single W atom on unsupported graphene with a six-carbon hole (one ring) functionalized with H, one per rim atom on all 6 rim atoms by RPBE on r²SCAN+rVV10 geometries (remark: not checked against measurements; a trap on the path costs more to leave) => cross-layer diffusion barrier starting at the landing site 0.75 eV
gas-phase dissociative ionization e⁻ + SnH3(NMe2) → SnH3⁺ + NMe2 + 2 e⁻ by PBE0-D3(BJ)//ωB97X-D3(BJ) (remark: not checked against measurements) => reaction threshold energy from thermochemistry at 0 K 10.03 eV
monoclinic ZnGaInO₄ [P2/m], N-W pair (N_O–W_In), Ga and Zn ordered in rows, charge +2, on the In site with 6 O at 2.17 to 2.23 Å and the O site with 1 Ga at 1.94 Å and 3 In at 2.21 to 2.23 Å, atom: W with 1 N at 1.80 Å and 5 O at 1.95 to 2.35 Å, part of the defect by HSE06 ΔSCF on r²SCAN geometries (remark: such values missed their lab check, which had only other elements) => ΔEB(W 4f) relative to W_Ga (q = +3) -1.30 eV
reaction of the [Fe(C₂O₄)(H₂O)₄]⁺ cation with the C₂O₄²⁻ dianion in water to produce [Fe(C₂O₄)₂(H₂O)₂]⁻ plus 2 H₂O, ligand, in any protonation state: oxalate by PBE0-D3(BJ)/SMD//B3LYP-D4 with no outer waters (remark: the same calculation in ωB97M-V/SMD missed its lab check; the method's mean absolute error on like measurements is 8.8 log units) => log10 K_assoc at T = 25 °C 20.4
ZnO:Ge (P6₃mc) with [Ge] = 8.8×10²⁰ cm⁻³ (2.08% of Zn sites), periodic array of neutral dopants, at the undoped r2SCAN lattice, no spin-orbit coupling by DFT-r2SCAN (remark: not checked against measurements) => electron–dopant scattering potential (rms matrix element × cell volume) for states 0.60 Å⁻¹ apart and 1.05 eV from the band edge 100 eV Å³
BN [F-43m], interstitial As, with the pure elements as reservoirs by DFT-HSE06 (remark: a lower state may be missing; not converged with the cell's size; the guest may have taken a host atom's site; not checked against measurements) => defect formation enthalpy with the Fermi energy at midgap 17.21 eV, preferred defect charge q with the electron chemical potential at mid-gap 0.00 e, formation energy at the VBM for charge state +1 14.43 eV, formation energy at the VBM for charge state 0 17.21 eV, formation energy at the VBM for charge state -1 20.31 eV
non-crystalline SiO₂ with 4.1 surface OH groups per square nanometer, reaction O-[C4H12NSi]* + Ru(dmpd)2 → O-Ru(dmpd)* + [C4H12NSi]dmpd (Ru(dmpd)2 = bis(2,4-dimethylpentadienyl)ruthenium) at a full inhibitor layer of bis(dimethylamino)dimethylsilane (bound by SiMe2(NMe2)2 + H* → SiC4H12N* + C2H7N; 2.1 per nm²), 1.45 nm² cell by optB88-vdW//r²SCAN+rVV10 (remark: not checked against measurements; one patch of a glass that a learned potential made; the slab has a lower form) => energy of the adsorbed products relative to the separated reactants 1.50 eV, energy of the separated products relative to the separated reactants 2.41 eV
hexagonal RuZr₅Sb₃ [P6₃/mcm], r2SCAN structure by r²SCAN with spin–orbit coupling => ⟨vF⟩ 2.53 ×10⁵ m/s
wurtzite GaN [P6₃mc], substitutional Re impurity at the Ga site, net spin 2 μB at charge +2 and 1 μB at charge +1 by DFT-HSE06 => trap level Et − Ev (+2/+1) 2.03 eV, trap depth Ec − Et (+2/+1) 1.19 eV
atomic N adsorbed on Ni/Si-terminated NiSi(010) (axes b < a < c) by rev-vdW-DF2 => minimum adsorbate–surface N–Si distance 1.74 angstrom, minimum adsorbate–surface N–Ni distance 2.00 angstrom
O vacancy near the amorphous SiO₂/amorphous InGaZnO₄ interface (model 2), 1.3 Å into the amorphous InGaZnO4 from interface 2, total charge +1, reaction: H in the O vacancy → the vacancy + H on a nearby anion by r²SCAN + transition-state theory with a kT/h prefactor (remark: one path at one site in one model; the products have a lower arrangement; not checked against measurements) => zero-point-corrected log10 of the reverse reaction rate in s⁻¹ at 125 °C 5.6, zero-point-corrected log10 of the reverse reaction rate in s⁻¹ at 400 °C 8.8
Al/Co-terminated CoAl(110) surface with adsorbed Co(CH₃C(O)CHC(CH₂)O) by RPBE//rev-vdW-DF2 (remark: the same calculation in rev-vdW-DF2 missed its lab check) => E_f (vs. Co(s), CH₄(g), H₂O(g), H₂(g)) 6.66 eV
RuO(OH)* + H* → RuO* + H₂O* on Ru/Si-terminated CsCl-type RuSi(110) by harmonic transition-state theory on r²SCAN+rVV10//rev-vdW-DF2 (remark: the same calculation in rev-vdW-DF2 missed its lab check on barriers; the saddle is only one stage's, and another may be higher; the barrier may be too low, as DFT didn't follow the whole path; DFT didn't follow the whole path) => log10 of the forward rate constant in s⁻¹ at 200 °C, per site at unit coverages -2.3, log10 of the forward rate constant in s⁻¹ at 300 °C, per site at unit coverages 0.6, log10 of the forward rate constant in s⁻¹ at 400 °C, per site at unit coverages 2.5, lg(k_rev/s⁻¹) at 300 °C, site-normalised, unit coverages 5.4
beta-Si₃N₄, substitutional Rh impurity at the Si site, net spin 1 μB at charge 0 and 2 μB at charge -1 by DD-r²SCAN (remark: such barriers missed their lab check, and real ones can be far lower) => non-radiative hole-capture barrier by Marcus theory, starting from charge state -1 1.02 eV
reaction Mo(NH2)Cp2* → MoCp2(NH)* + H* on Mo/N-terminated β-Mo2N(001) by r²SCAN+rVV10//rev-vdW-DF2 (remark: the same calculation in rev-vdW-DF2 missed its lab check) => barrier height from the adsorbed reactant to the transition state 1.23 eV
Ru(cyclo[C(CH2)CHCHCHCH]) adsorbed on Ru(0001) by rev-vdW-DF2 (remark: this method missed its lab check) => reaction energy of formation from solid ruthenium, gaseous CH₄ and gaseous H₂ 5.87 eV
bare (001)-oriented monoclinic HfO₂ surface, ordered monolayer of the carboxylic acid C11H5F17O2 (R-COOH → RCOO* + H*, R = 1H,1H,2H,2H-perfluorodecyl, H* on a surface anion), 3.79 molecules per nm², 1 per cell by rev-vdW-DF2 (remark: this kind of calculation missed its lab check; includes a rearrangement of the surface) => adlayer thickness from the outermost atom of the uncoated surface to that of the adsorbates, disregarding hydrogen 14.4 angstrom
Ti at the Σ7 (111) twist grain boundary in fcc Cu, one solute atom per 1.16 nm² by DFT-PBEsol (remark: only its sign in r2SCAN was checked against measurements) => change in ideal work of separation per segregant atom, Rice-Wang thermodynamic model, segregant remaining at its as-fractured site (negative if embrittling) 0.43 eV
clean (0001)-oriented α-Al₂O₃ slab, reaction AlCl3(PMe3)* + PMe3(g) → AlCl3(PMe3)2* at a top Al atom (originally bonded to 3 O), 1.37 nm² cell by r²SCAN+rVV10 (remark: not checked against measurements; a state may be metastable) => energy of reaction for ligand uptake -0.28 eV
bare C54-TiSi2(001), tetrakis(dimethylamido)hafnium adsorbed on a full inhibitor layer of acetylacetone (enol) (bound by Hacac → C5H7O2* + H*; 2.6 per nm²), less one molecule per cell,, 1.57 nm² cell by transition-state theory on r²SCAN+rVV10 (remark: not checked against measurements; the slab has a lower form; with estimated vibrations) => Arrhenius E_des for intact molecular desorption at 250 °C 2.38 eV, lg(A/s⁻¹) for desorption of the undissociated molecule, T = 250 °C 24.1, base-10 logarithm of the rate constant for desorption of the intact molecule in s⁻¹ at 150 °C -4.3, base-10 logarithm of the rate constant for desorption of the intact molecule in s⁻¹ at 250 °C 1.2, base-10 logarithm of the rate constant for desorption of the intact molecule in s⁻¹ at 350 °C 4.8
cubic diamond (C), vacancy-H pair (V_C–Hᵢ), charge -1, C3v symmetry, local vibrational mode: the 2nd highest of 2, a bend or wag of H across its bond to C, 2-fold degenerate by PBEsol at r²SCAN's lattice => ω_harm 1332 cm⁻¹
antiparallel bilayer of MoSe2 on WSe2 sliding from AbA BaB to AbA CbC stacking, sites lettered from the bottom, anions in capitals, strained to a common lattice by optB86b-vdW (remark: not checked against measurements; sensitive to the choice of valence shells) => Eb per unit area between layers stacked AbA BaB 25.22 meV/Å², activation barrier Ea for lateral sliding from the AbA BaB stacking order 27.66 meV per unit cell, sliding barrier per area (initial stacking AbA BaB) 2.944 meV/Å², barrier to interlayer slip out of AbA CbC stacking 3.96 meV per unit cell, maximum interlayer shear stress τ_max (from AbA BaB stacking) 613 MPa
tetragonal MoSi₂ [I4/mmm], random distribution of B on the Si sublattice, 12.2 per 100 lattice sites, or 18% of the Si sites, atoms at rest, averaged over directions by r²SCAN + Kubo-Greenwood on PBEsol geometries (remark: not checked against measurements; the host has few or slow carriers, so it may be off severalfold) => electrical resistivity in the T → 0 limit 76.9 micro-ohm cm, concentration-normalised residual resistivity of the defects 6.3 μΩ cm per % of sites
amorphous ternary oxide containing gallium and zinc in a mole ratio of 5 to 1, O atom (bonded to 2 Ga and 1 Zn; 3.52 Å from the defect) at an O vacancy (charge +2; the missing O was bonded to 2 Ga and 1 Zn; nearest metals Ga at 2.0 Å, Zn at 2.4 Å, Ga at 2.9 Å, Ga at 3.0 Å and Ga at 3.1 Å) by HSE06 on r²SCAN geometries (remark: such values missed their lab check; a learned potential made the glass; includes a lasting rearrangement of the glass) => ¹⁷O NMR quadrupolar coupling parameter C_Q 5.57 MHz
tetragonal TaP [I4₁md], substrate-free layer, 2.28 nm thick, parallel to the (001) plane, 16 atomic layers, unlike faces with the top one Ta-terminated by RPBE on rescaled r²SCAN geometries (remark: this method missed its lab check on elements' work functions) => mean work function φ (upper and lower surfaces) 4.59 eV
gaseous TiCpH2⁺, triplet, rearranged, cation of: (cyclopentadienyl)dihydridotitanium by ωB97X-D3(BJ) => ZPVE 2.694 eV
the gas-phase dissociative ionization e⁻ + NiMe → Ni + CH3⁺ + 2 e⁻ by PBE0-D3(BJ)//ωB97X-D3(BJ) (remark: not checked against measurements; the double hybrid and the other functionals disagree) => reaction threshold energy from thermochemistry at 0 K 12.40 eV
otherwise H-covered Si(001)-2×1, reaction SiH3CH3(g) → SiH2CH3* + H* (dissociative adsorption) at neighbouring atoms of two dimers in one row (bare Si and bare Si), 2.36 nm² cell by r²SCAN+rVV10 (remark: not checked against measurements) => ΔE_ads before reaction (negative if bound) -0.30 eV, reaction energy ΔE, separated reactants → product -2.49 eV
gaseous GeH2(vinyl), name: dihydrido(vinyl)germanium by ωB97M-V//ωB97X-D3(BJ) (remark: not checked against measurements) => vertical ionization potential 7.82 eV, adiabatic IE 7.08 eV, EA (vertical) 0.94 eV, electron affinity (adiabatic) 1.58 eV, anion vertical detachment energy 2.09 eV
polar orthorhombic (Pca21) Hf0.5Zr0.5O2 with S on 3.12% of the anion sites, stress-free, one quasi-random Hf16Zr16O62S2 cell, uniform polarization reversal with the polar and spacer layers swapping roles by r²SCAN+rVV10 => average anion displacement relative to the cations 0.599 angstrom, path-averaged dynamical charge of the anion -1.96 e
cleavage of the Si–Si bond in the Si cluster model Si(SiH₃)F₂-SiH₃ by aqueous HF₂⁻, 3 further explicit waters, etchant at 1 mol/L, associative path by LC-ωPBE-D3(BJ)/SMD//B3LYP-D4 (remark: this method missed its lab check; in ωB97M-V/SMD it lies below a neighboring minimum, so is no barrier from that side; the vibrations don't confirm a saddle) => relative Gibbs energy of TS1 (Si-F formation, 25 °C, separated reactants taken as zero) 21.0 kJ mol⁻¹
Mo(110) with one threefold-site O atom per two top-layer Mo atoms (2×1 periodicity), N atom (bonded to 2 N, and to 2 Mo of the surface) of intact adsorbed benzotriazole, coverage 0.89 per nm² by RPBE ΔSCF on r²SCAN+rVV10 geometries (remark: its lab check passed, but had no case like this) => N 1s XPS peak position on a Fermi-referenced binding-energy scale calibrated with one measured line 400.01 eV